Simulation summary

crystal; space group; functional; enthalpy of formation [eV per atom]
CaS2O7; P21; r2SCAN meta-GGA; -1.92
SbAsF₆; Pm; r²SCAN+D4; -2.38